First-principles data

| Crystal | Space group | System | Theory | Conduction band minimum below the vacuum level [eV] |
|---|---|---|---|---|
| YScInN3 | I4mm | (110) surface, 7.0 Å film | DFT-r2SCAN | 2.60 |